{"formula": "InBiSe3", "sg": "R3m", "case": "sheet, 1 monolayer", "xc": "PBE0@PBE", "calculated direct band gap [eV]": 2.683}